Computed values

formula & symmetry & theory & remark & result & experimental value \\
\hline
CdCaAsF & P4/nmm & r2SCAN+rVV10 & - & theoretical density 5.38 g/cc; E_compound − E_competing phases 80 meV/atom; cohesive energy 3.86 eV/atom & - \\
film of HfC(100) on ZrSiS(001) & - & r2SCAN+rVV10 & - & W_sep 0.647 J m-2; minimum atom–atom distance between film and substrate 2.92 Å; work function of the film minus that of the substrate -0.894 eV & - \\
Ir(001) on HfO2(001) (tetragonal zirconia structure) & - & r2SCAN+rVV10 & - & film–substrate separation 1.67 Å & - \\
film of Rh(001) on β-gallia-type Al2O3(100) & - & r2SCAN+rVV10 & this method failed a lab check: a work of adhesion's change between two substrates & W_sep 0.940 J m-2; W_adh (upper limit 2 × metal surface energy) 0.944 J m-2; contact angle (CA) 134 degrees & - \\
Cu2SiS3(010) covered by Cu2GeS3(010) & - & r2SCAN+rVV10 with HSE06 band edges & - & hole barrier from the film into the substrate 0.208 eV; electron barrier from the substrate into the film -1.07 eV & - \\
Fm-3m RbI(110) on F-43m GaN(110) & - & r2SCAN+rVV10 & - & W_sep 0.376 J m-2; minimum atom–atom distance between film and substrate 2.77 Å; interface dipole -1.32 eV & - \\
CdTe(110) covered by hexagonal CdS(11-20) & - & r2SCAN+rVV10 with HSE06 band edges & - & hole barrier from the film into the substrate -1.01 eV; electron barrier from the substrate into the film -0.112 eV & the interface of CdTe with CdS: valence band offset 0.94 eV (in size), conduction band offset 0.03 eV (CdTe's edge is the higher, approximate, actual solar-cell interface) \\
film of NaH(100) on CsICl2(01-12) & - & r2SCAN+rVV10 & - & W_sep 0.152 J m-2; minimum atom–atom distance between film and substrate 2.87 Å; interface dipole -0.370 eV & - \\
film of ZrTe3(001) on GaAs(100), coincidence cell 2 & - & r2SCAN+rVV10 & - & minimum atom–atom distance between film and substrate 2.92 Å; interface dipole 0.00926 eV & - \\
film of SrTiO3(110) on RuSb2(110) & - & r2SCAN+rVV10 & - & W_sep 0.590 J m-2; minimum atom–atom distance between film and substrate 2.08 Å; interface dipole -0.522 eV & - \\
InAs/Ga0.0625Al0.9375Sb heterostructure grown on AlSb(001) & - & HSE06 + spin-orbit coupling & - & electron barrier from the first layer into the second layer 1.45 eV; hole barrier from the first layer into the second layer -0.133 eV; calculated E_g(first layer) 0.175 eV; calculated E_g(second layer) 1.50 eV & - \\
Au(001) on Sr-ended SrHfO3(010) (orthorhombic perovskite structure) & - & r2SCAN+rVV10 & this method failed a lab check: a work of adhesion's change between two substrates & W_sep 0.850 J m-2; W_adh (upper limit 2 × metal surface energy) 0.849 J m-2; contact angle (CA) 113 degrees & - \\
Fm-3m ZrB12(110) on Fm-3m MgO(100) & - & r2SCAN+rVV10 with HSE06 band edges & this method failed a lab check: a barrier's change between two metals on one substrate & Schottky barrier to the conduction band 2.00 eV; Schottky barrier to the valence band 4.69 eV & - \\
C2221 BaNb2O6(001) on R-3m KLaO2(0001) & - & r2SCAN+rVV10 & - & W_sep 1.51 J m-2; minimum atom–atom distance between film and substrate 2.14 Å & - \\
film of RuO2(100) on Ti2InN(0001), coincidence cell 3 & - & r2SCAN+rVV10 & - & W_sep 5.71 J m-2; minimum atom–atom distance between film and substrate 1.88 Å; work function of the film minus that of the substrate 0.911 eV & - \\
film of NaCl(110) on Bi2Al4O9(010), coincidence cell 2 & - & r2SCAN+rVV10 & - & W_sep 0.383 J m-2; minimum atom–atom distance between film and substrate 2.31 Å; interface dipole -0.0710 eV & - \\